Computed values

Si(100)-(2×1) surface made up of H–Si–Si–OH dimers with all OH groups on one side of the row, band of the rock of CH3 bonded to N (mixed with the rock of CH3 bonded to C; the lower in wavenumber of 2 such; 4 modes per cell) at the reacting site after the step O-H* + Hf(NEtMe)4 → O-Hf(NEtMe)3* + HNEtMe, 1.2 nm² cell by DFT-PBEsol (remark: not checked against measurements; the product may have lower forms) → infrared intensity per cell for polarization perpendicular to the surface 0.7 km/mol
SiO2(101) (α-cristobalite, 4.9 single silanols/nm²), band of the skeletal bend at C bonded to Mo and O (mixed with the skeletal bend at Mo bonded to five C and O; the 3rd highest in wavenumber of 4 such; one mode per cell) at the reacting site after the step Mo(CO)6 → Mo(CO)5* + CO, 1.6 nm² cell by DFT-PBEsol (remark: not checked against measurements; the product may have lower forms) → infrared intensity per cell for polarization perpendicular to the surface 0.2 km/mol